alpha-quartz GeO₂, Se_O by HSE06 hybrid DFT (remark: this charge state isn't settled) => r_min(Se–Ge), charge state q = +1 2.35 Å, off-centre displacement of the Se atom at charge +1 0.71 Å, r_min(Se–Ge), charge state q = 0 2.26 Å, off-centre displacement of the Se atom at charge 0 0.73 Å